Simulation summary

crystal; symmetry; case; theory; ionization energy [eV]
Bi2Te2S; R-3m, rhombohedral; ultrathin sheet, thickness of 3 layers; LDA; 5.26
LaAgOS; P4/nmm; (100) surface, 12.3 Å film; PBEsol; 3.94